* triclinic RbScC2S2O4 (P-1, triclinic): DFT-PBEsol (remark: doubtful: the cell and its end members may not have kept one structure) energy of mixing from RbScC2O6 and RbScC2S6 in the R-3 structure 28.30 meV/atom
* K2Li2TiSe4 (C222): DFT (r2SCAN) longest distance from K to its first shell of neighbours 3.966 Å